Calculated properties

At the DFT (PBEsol) level, Al2InB3N6 (Cm) shows an excess enthalpy over a mechanical mixture of Cm AlBN2 and Cm InBN2 of 2.998 meV/atom.